DFT results

gas-phase ion-pair formation e⁻ + n-C6H14 → nBu⁺ (rearranged) + C2H5⁻ + e⁻, parent molecule: hexane / PBE0-D3(BJ)//ωB97X-D3(BJ) (remark: not checked against measurements) / thermochemical threshold at 0 K 11.01 eV
reaction ZnCl(OH)(g) + e⁻ → Zn(OH)(g) + Cl⁻(g) / PBE0-D3(BJ)//ωB97X-D3(BJ) (remark: not checked against measurements) / thermochemical threshold at 0 K 0.90 eV